First-principles data

## T-phase (P42/nmc) HfO2 (001) film with 6 layers of metal ions and vacuum on both sides, 1 O replaced with 1 NH per face per 25 Å² surface unit cell, indices based on a 3.6 × 3.6 × 5.2 Å unit cell
PBEsol on r2SCAN+rVV10 geometries results
remark: not checked against measurements; the bare film is only metastable; it may have no barrier to the lower form; only metastable
ΔE per O → NH substitution vs. the bare slab (NH3 in, H2O out, negative if favorable): 0.932 eV

## Mo substituting for Si at the (113) twin boundary in C54 TiSi2, 2.79 solute atoms per nm², with a the shortest axis and c the longest
PBEsol + Landauer transport results
remark: the same calculation in r2SCAN missed its lab check on pure metals' clean boundaries; may not be converged
additional specific resistance due to the solute: 0.15 fΩ m²
RA product: 1.80 fΩ m²
mean electron reflectivity: 52.0 %
ballistic Landauer conductance per unit area: 0.2883 ×10¹⁵ S/m²

## amorphous In-Zn oxide (In:Zn = 1:1), O atom (bonded to 2 In and 1 Zn; 3.59 Å from the defect) at an O vacancy holding one H (charge +1; as H on metal; the missing O was bonded to 1 In and 2 Zn; nearest metals Zn at 1.8 Å, In at 2.1 Å, Zn at 2.4 Å, Zn at 3.4 Å and Zn at 3.5 Å)
LAK on r2SCAN geometries results
remark: such values missed their lab check; a learned potential made the glass; the structure isn't a minimum in HSE06
¹⁷O QCC (C_Q): 3.29 MHz

## gaseous Mo(C2H4), name: (ethylene)molybdenum
binary-encounter-Bethe (BEB) theory on G0W0 levels//ωB97X-D3(BJ) results
remark: not checked against measurements
peak electron-impact total ionization cross section (TICS): 14.4 Å²
electron impact energy at maximum σ_ion: 62 eV

## iron in Im-3m, #229, (100) cleavage through a layer of substitutional Sb on Fe sites, antimony sheet concentration 3.22/nm², equivalent to 1 in every 4 primitive planar cells, neutral supercell, split at an interlayer distance of 1.39 Å
GGA-PBEsol results
remark: not checked against measurements
change in the work of rigid separation from the pure host value, per antimony atom: -2.25 eV
peak tensile stress in unrelaxed cleavage: 33.2 GPa
change in peak cohesive stress (σ_max − σ_max,pure)/σ_max,pure: -19.1 %

## the transition state of the gas-phase silylation Ni(Me-amd)2 + SiH4 → Ni(Me-amd)(SiH3) + HMe-amd, singlet path; HMe-amd: N,N'-dimethylacetamidine, Me-amd: N,N'-dimethylacetamidinate
ωB97X-D3(BJ) results
magnitude of the imaginary wavenumber: 678 cm-1
Ni···H separation in the additional bonding contact between the reactants: 1.62 angstrom
Mayer bond order of the additional Ni–H bond between the two reactants: 0.35
sum of Hirshfeld atomic charges Σq over the fragment from reactant 1: -0.02 e

## c-indium(III) oxide, Tc dopant on an In site (Tc_In), charge state +1, total spin 3/2, In site with CN = 6 (avg. In–O 2.18 Å), point group ≈ S6
PBEsol on HSE06 geometries results
net spin magnetization summed over all In sites: 0.13 electrons
net spin magnetization summed over all O sites: 0.63 electrons
net spin magnetization summed over all Tc sites: 2.24 electrons

## a-InGaZnO (In:Ga:Zn = 5:1:6), O atom (bonded to 2 In and 2 Zn; 3.27 Å from the defect) at an O vacancy holding one H (charge +1; as H on metal; the missing O was bonded to 2 In and 2 Zn; nearest metals In at 1.8 Å, In at 2.1 Å, Zn at 2.4 Å, Zn at 2.7 Å and Zn at 2.9 Å)
r²SCAN results
remark: not checked against measurements; a learned potential made the glass; includes a lasting rearrangement of the glass; without the cell's charged background, about 0.2 eV higher per unit of positive charge; with the core hole its sign may differ
initial-state contribution to the O 1s binding energy shift from the average over O atoms in the defect-free film: 0.32 eV
initial-state O 1s core-level binding energy shift relative to the same atom in the defect-free structure: 0.15 eV